Computed values

| Crystal | Symmetry | Functional | Occupation n_5d per Au atom | Mean energy of the filled gold 5d states measured from the Fermi level [eV] |
|---|---|---|---|---|
| orthorhombic La-Ni-Au compound LaNi2Au3 | No. 44 | r²SCAN | 9.6 | -4.80 |